First-principles data

With DD-RSH-CAM, we obtain for B$_\text{i}$ in quartz (silicon(IV) oxide) (P3$_2$21) (remark: a lower state may be missing; the host's gap may be too wide; this method missed its lab check) a trap level E$_t$ − E$_v$ (+3/+1) of 4.57 eV, a trap depth E$_c$ − E$_t$ (+3/+1) of 6.35 eV, a trap level E$_t$ − E$_v$ (+1/-1) of 7.13 eV, a trap depth E$_c$ − E$_t$ (+1/-1) of 3.80 eV, a trap level E$_t$ − E$_v$ (-1/-2) of 9.62 eV and a trap depth E$_c$ − E$_t$ (-1/-2) of 1.30 eV.

With PBE0-D3(BJ)//ωB97X-D3(BJ), we obtain for the gas-phase dissociative ionization e⁻ + GaCl2(dmae) → GaCl(dmae) + Cl⁺ + 2 e⁻ (dmae: 2-dimethylaminoethoxo) (remark: not checked against measurements) a thermochemical reaction threshold ΔE(0 K) of 17.46 eV.

Calculations on MoCl5 adsorbed on a full inhibitor layer of acetic acid (bound by AcOH → C2H3O2* + ½ H2; 6.8 per nm²), less one molecule per cell, on clean (0001) facet of Co (1.47 nm² cell) with transition-state theory on rev-vdW-DF2//r2SCAN+rVV10 (remark: not checked against measurements; it binds more strongly between the inhibitors; the adsorbed precursor is ionized, so this holds only at about one per cell; with estimated vibrations) yield an Arrhenius desorption activation energy of the intact molecule at 400 °C of 1.33 eV, a 250 °C rate constant for desorption as the intact molecule, as log10(k/s⁻¹) of 4.0, a 400 °C rate constant for desorption as the intact molecule, as log10(k/s⁻¹) of 6.9 and a 550 °C rate constant for desorption as the intact molecule, as log10(k/s⁻¹) of 8.7.

Calculations on interstitial H near the interface of SiO2 on Si(110) (1.5 Å into the Si from interface 1, bonded to 2 Si at charge +1, bonded to 1 Si at charge -1) with hybrid DFT (HSE06) (remark: one site in one model; one charge is only metastable; this method missed its lab check; includes rebonding) yield an ε$_{vert}$(0→+1) − E$_V$(Si) of 0.42 eV, a relaxation energy after the vertical transition from charge 0 to +1 of 0.88 eV and a mass-weighted displacement ΔQ between charge states +1 and 0 of 3.4 amu^½ Å.

With r2SCAN-D4//ωB97X-D3(BJ), we obtain for the gas-phase dissociation Si(OH)(OEt)2 → Si(OEt)2 + OH (remark: not checked against measurements) a dissociation energy at 0 K of 3.55 eV.

Calculations on CH$_2$CHCH$_2$* → CH$_2$CHCH* + H* on Si-precovered Co/Si-terminated CoSi(100) (13.7 Si/nm²) (1.17 nm² cell) with RPBE//rev-vdW-DF2 (remark: the surface itself rearranges; the barrier may be far too high, as the path may not begin at the reactant's lowest pose) yield a reverse reaction barrier with respect to separately adsorbed products of 1.87 eV.

Calculations on a substrate-free Hf$_{0.5}$Zr$_{0.5}$O$_2$ film 5 cation layers thick, cut parallel to the (111) plane of the monoclinic P21/c crystal (Hf and Zr in alternate planes, with 4 H2O taken up on each face per 49 Å² cell) with one-shot HSE06 on r2SCAN+rVV10 orbitals and geometries (remark: this method missed its lab check; sensitive to the arrangement of H; the k-mesh can miss a band edge) yield an E$_{vac}$ − E$_{VBM}$(bulk) on the side with the higher vacuum level of 7.14 eV and a bulk-referenced ionization potential on the side with the lower vacuum level of 7.03 eV.

Calculations on B at a vacancy trap site in copper (Cu) (Fm$\bar{3}$m) with DFT (r2SCAN) (remark: not checked against measurements) yield a log₁₀(N$_{vac}$/N$_{host}$) for a trapped B fraction of 0.5 at T = 100 °C of -16.8, a log₁₀(N$_{vac}$/N$_{host}$) for a trapped B fraction of 0.5 at T = 400 °C of -10.3 and a log₁₀(N$_{vac}$/N$_{host}$) for a trapped B fraction of 0.5 at T = 800 °C of -7.3.

With scalar-relativistic CCSD(T), we obtain for an isolated pair of neutral P and Bi atoms (lowest electronic state found, classical scattering by the repulsive part of the potential, by centre-of-mass energy) (remark: not checked against measurements) a diffusion cross section at 100 eV of 4.53 Å², a diffusion cross section at 300 eV of 2.75 Å² and a diffusion cross section at 1000 eV of 1.47 Å².

With ωB97M-V//ωB97X-D3(BJ), we obtain for gaseous ZrCl3(NEt2) (name: trichloro(diethylamido)zirconium) a Zr 4d character of the excess-electron orbital in the relaxed anion of 74 %, a Cl 3p character of the excess-electron orbital in the relaxed anion of 10 %, a Zr 5s character of the excess-electron orbital in the relaxed anion of 8 %, a proportion of the additional electron's orbital in the relaxed negative ion not described by the free atoms' occupied shells of 5 % and a root-mean-square (RMS) radius of the orbital occupied by the extra electron in the geometry-optimized anion of 1.7 Å.

Calculations on a Zn atom (neighbours O at 1.88, 1.90, 1.96 and 2.11 Å; nearest metal Zn at 2.89 Å; 4.42 Å from the defect) at interstitial H (charge 0; as H on metal; nearest metals Zn at 1.7 Å, Zn at 1.7 Å, Zn at 2.8 Å, Zn at 3.0 Å and Zn at 3.1 Å) in amorphous In-Ga-Zn oxide (In:Ga:Zn = 1:3:6) with DFT (r2SCAN) (remark: a learned potential made the glass; the structure isn't a minimum in HSE06; the isotropic part lacks core polarization; this form is never the stable one in HSE06) yield an A$_{iso}$(⁶⁷Zn) of -29.3 MHz, a ⁶⁷Zn hyperfine principal value (smallest in magnitude) of -19.0 MHz, a ⁶⁷Zn hyperfine principal value (intermediate in magnitude) of -28.9 MHz and a principal ⁶⁷Zn hyperfine coupling constant of largest magnitude of -40.0 MHz.

With scalar-relativistic MP2, we obtain for a two-atom system of uncharged Ne and Hg in free space (lowest electronic state found, relative to the separate atoms) (remark: not checked against measurements) an interaction energy at a separation of 1.2 Å of 44.35 eV, an interaction energy at a separation of 1.3 Å of 29.00 eV, an interaction energy at a separation of 1.4 Å of 19.13 eV, an interaction energy at a separation of 1.5 Å of 12.76 eV, an interaction energy at a separation of 1.6 Å of 8.608 eV and an interaction energy at a separation of 1.8 Å of 4.053 eV.

With PBEsol ΔSCF on r2SCAN+rVV10 geometries, we obtain for an N atom (in C2H6N; bonded to 2 C, and to 2 Ir of the surface) of the adsorbed product of the step SiMe3* → SiMe2* + Me* (earlier: SiMe3(NMe2) dissociates at its bond to NMe2) on uncovered (111) face of iridium (coverage 0.98 per nm²) (remark: not checked against measurements; the product may have lower forms) a shift in nitrogen 1s binding energy, after adding the work function of the surface without adsorbate, from that of N bonded to 2 C and one Si in N,N-dimethyltrimethylsilylamine vapour of 0.69 eV.

With RPBE//r2SCAN+rVV10, we obtain for the etch step *Ti + *OH + HBr(g) → *Ti-Br + H2O(g) (HBr turning OH into H2O; once the site has reacted with 1 HBr) on TiO$_2$(101) (anatase, clean surface) (1.16 nm² cell) (remark: not checked against measurements) a pre-reaction adsorption energy (negative = favorable) of -0.10 eV, an E$_{rxn}$ (non-interacting products minus non-interacting reactants) of 0.11 eV, a reaction energy ΔE$_r$ (free reactants to adsorbed products, desorption excluded) of -0.09 eV and an energy required to desorb the volatile reaction product of 0.19 eV.

Calculations on the gas-phase reaction Ag(hfac)(CNMe) → Ag(hfac) + CNMe (CNMe: methyl isocyanide, hfac: hexafluoroacetylacetonato) with CCSD(T)//PBE0-D3(BJ) (remark: not checked against measurements) yield a BDE at 298 K of 145.9 kJ/mol.

With r2SCAN+rVV10, we obtain for the reaction CH(CH3)2* → H* + C3H6(g) (β-hydride elimination; the group's β H atom goes to a surface Ge atom that is two bonds from its site) at the two atoms of one dimer (Ge-CH(CH3)2 and Ge-H) on otherwise clean Si(001)-2×1, with its top layer of Ge (2.36 nm² cell) (remark: a state with two lone dangling bonds may have a lower, spin-polarized form) a zero-point correction to the reaction energy (to the separated products) of -0.15 eV.

With optB88-vdW//rev-vdW-DF2, we obtain for MoCp(CO)(NO) adsorbed on Mo(321) (remark: the same calculation in rev-vdW-DF2 missed its lab check; some starts fell apart, so it may be short-lived) a formation energy with Mo(s), CH$_4$(g), H$_2$O(g), NH$_3$(g) and H$_2$(g) as reference species of 4.66 eV.

With DFT (r2SCAN), we obtain for Br on O's site in monoclinic HfO2 (P21/c) (on the O site with 3 Hf neighbours at a mean 2.08 Å, net spin 1 μB at charge 0 and 0 μB at charge -1) (remark: one charge would lose its carrier to a band; from an extrapolated curve; such values missed their lab check) a Franck–Condon relaxation energy in charge state -1 after a vertical transition from charge state 0 of 0.40 eV and a mean number of phonons emitted (Huang–Rhys factor) on relaxing in charge state -1 from the charge 0 geometry of 8.5.

With r2SCAN+rVV10, we obtain for the reaction Si-CH3 + HCl → Si-Cl + CH4 of one molecule with one Si-CH3 bond in hydrogenated amorphous SiC with 42 atomic percent hydrogen (simulated as Si$_{40}$C$_{44}$H$_{60}$) (at one 1.87 Å bond picked for a low transition state, with the attacked Si bonded to 1 H and 3 C, and the leaving C to 3 H and 1 Si at angles of 107°, 112° and 114° to the bond, in the product) (remark: the glass is a bond-switching model) a q$_{Bader}$(attacked Si) of 2.72 e and a partial charge (Bader) on the molecule's Cl of -0.78 e.

Calculations on I4/mmm Pt2Si(112) roughened by a half-monolayer strip of its own atoms between two straight steps (steps about 11.2 Å apart, 91 Å² surface cell) with r2SCAN + Boltzmann transport (remark: this method missed its lab check on pure metals) yield a 1 - p (0 for a specular surface) of 0.905, a resistivity increase due to surface scattering times film thickness, per surface, for thick films, averaged over the direction of current flow of 27.14 μΩ cm nm, a single-surface contribution to Δρ·d in a thick film with [11$\bar{1}$] current parallel to the steps of 19.87 μΩ cm nm and a Δρ$_⊥$·t per surface in the large-thickness limit (current across the steps, along [1$\bar{1}$0]) of 34.36 μΩ cm nm.

Calculations on the reaction Cl* + H* → HCl(g) (recombinative desorption) at the two atoms of one dimer (Si-Cl and Si-H) on otherwise uncovered Si(001)-2×1 surface, one Sn atom buried just below the reacting site (2.36 nm² cell) with r2SCAN+rVV10 (remark: this method missed its lab check on barriers; the saddle may be that of another motion) yield an energy barrier of 2.59 eV, a reverse activation energy from the adsorbed products of 0.01 eV and an energetic span δE, max(E$_j$ − E$_i$) with state j after state i, desorption included of 2.87 eV.

Calculations on an O vacancy holding one H (charge 0; as H on metal; the missing O was bonded to 3 Ga; nearest metals Ga at 1.7 Å, Ga at 1.9 Å, Ga at 2.2 Å, Zn at 3.1 Å and Ga at 3.1 Å) in gallium zinc oxide (amorphous, 2 Ga per 1 Zn) with HSE06 on r2SCAN geometries (remark: not checked against measurements; a learned potential made the glass; this form is never the stable one in HSE06) yield an RMS field spread σ$_B$ of the whole In, Ga and H EPR hyperfine pattern about its center of gravity of 100.9 mT, an rms width of the whole ESR spectrum from In, Ga and H hyperfine coupling with the dominant nucleus omitted of 17.8 mT and a fractional spin participation ratio in a supercell of approximately 170 atoms of 0.035.

With rev-vdW-DF2, we obtain for SiClCH3 on Si-terminated TaSi2(10-12) (remark: this method missed its lab check) an energy of formation from CH$_4$(g), SiH$_4$(g), HCl(g) and H$_2$(g) of -1.22 eV.

With rev-vdW-DF2, we obtain for the surface reaction CH$_3$N(CH)NH$_2$_ads → CH$_3$NCH_ads + NH$_2$_ads over Rh(111) (remark: not checked against measurements) a reaction energy for separately adsorbed reactants and products of -1.30 eV.

Calculations on O-site Cl in amorphous In-Ga mixed oxide ([In]:[Ga] = 1:1) (at an O site originally bonded to Ga at 2.02 Å, In at 2.09 Å, In at 2.17 Å, In at 2.33 Å) with hybrid DFT (HSE06) (remark: a learned potential made the glass; not checked against measurements; one site in one model; the ion has left its site, so it's more like an interstitial near a neutral vacancy) yield a trap depth E$_c$ − E$_t$ (+1/-1) of -0.12 eV.

Calculations on cubic SiC (3C, F-43m) doped with 7.6×10²⁰ cm⁻³ N (1.56% of the C sites) (periodic array of neutral dopants, at the undoped r2SCAN lattice, no spin-orbit coupling) with TASK on r2SCAN geometries (remark: not checked against measurements) yield a zone-folding-corrected Fermi velocity ratio v$_F$(doped)/v$_F$(undoped band) of 1, a spectral weight of the band crossing E$_F$ after unfolding of 97 %, a N-projected weight of the band at E$_F$ of 1.2 % and a percentage contribution of the replaced atom to the undoped band at the Fermi level of 0.4 %.

With PBEsol on rescaled r2SCAN geometries, we obtain for a freestanding [0001]-oriented nanowire, 0.44 nm in diameter, of tantalum(III) nitride (TaN) (P$\bar{6}$m2) (4 atoms per repeat, as Ta2N2) (remark: this method missed its lab check on elements' work functions) a work function Φ of 4.65 eV.

With PBEsol + Boltzmann transport with a constant mean free path, we obtain for Lu$_4$Ru$_7$Ge$_6$ (Im$\bar{3}$m) (r2SCAN structure) (remark: not checked against measurements) an orbital MR (B ⊥ I, Bλ = 100 T nm, three-axis average) of 3.9 %, an orbital MR (B ⊥ I, Bλ = 1000 T nm, three-axis average) of 76 %, an orbital Δρ$_∥$/ρ$_0$ averaged over three axes at Bℓ = 100 T·nm of 2.2 % and an orbital Δρ$_∥$/ρ$_0$ averaged over three axes at Bℓ = 1000 T·nm of 21 %.

Calculations on perovskite SrTiO$_3$ with 2 Sr replaced by Y and 2 Ti by Al in a supercell of 8 formula units (one quasi-random cell, stress-free, space group P1) with DD-PBE0 on r2SCAN+rVV10 geometries (remark: not checked against measurements) yield a calculated band gap of 3.8 eV.

Calculations on the gas-phase dissociation NtBu → tBu + N (parent molecule: tert-butylnitrene) with PBE0-D3(BJ)//ωB97X-D3(BJ) (remark: not checked against measurements) yield a dissociation energy at 0 K of 3.10 eV.

Calculations on the reaction C3H9Si* + H2 → C3H10Si + H* at a full inhibitor layer of (dimethylamino)trimethylsilane (bound by SiMe3(NMe2) + H* → SiC3H9* + C2H7N; 2.7 per nm²) on amorphous MoO3 with 4.1 OH per nm² (a model of molybdenum's native oxide) (1.46 nm² cell, gas at 10 Pa) with transition-state theory on HSE06-D3(BJ)//r2SCAN+rVV10 (remark: r2SCAN+rVV10 missed its lab check on layers' densities and losses; one patch of a glass that a learned potential made; the loss may only thin the layer; with estimated vibrations) yield a log10 of the net turnover frequency in s⁻¹ at 150 °C, neglecting competing reactions of -26.1, a log10 of the net turnover frequency in s⁻¹ at 250 °C, neglecting competing reactions of -20.6, a log10 of the net turnover frequency in s⁻¹ at 350 °C, neglecting competing reactions of -16.9 and a log10 of the net turnover frequency in s⁻¹ at 450 °C, neglecting competing reactions of -14.2.

Calculations on CH$_2$CHCH* → C$_2$H$_2$* + CH$_2$* on Si-terminated RhSi(011) (MnP-type, b < a < c) with RPBE//rev-vdW-DF2 yield a barrier height from the adsorbed reactant to the transition state of 1.86 eV.